Simulation summary

CCSD(T)//ωB97X-D3(BJ) predicts that the gas-phase dissociative ionization e⁻ + CuCl(C2Me2) → Cu(C2Me2)⁺ + Cl + 2 e⁻ (C2Me2: 2-butyne) (remark: not checked against measurements) has a thermodynamic energy threshold E_thr at 0 K of 10.84 eV. r²SCAN on HSE06 geometries predicts that a W-on-Hf substitution next to an O monovacancy in monoclinic HfO2 [P21/c] (charge +1, spin 1/2, on the O site with 4 Hf at a mean 2.20 Å, about C1 symmetry, nucleus: O with 1 W at 1.94 Å and 2 Hf at 2.13 to 2.16 Å, 1.94 Å from the atom with the most spin) (remark: the sign means little, as η is near 1) has a ¹⁷O CQ of 2.38 MHz.